At the DFT-r2SCAN level, a (10-10) slab of AlB2-type MnB2 (P6/mmm) (terminated by half a plane of Mn, with B beneath) shows a tensile surface stress averaged over directions of 2.5 N/m.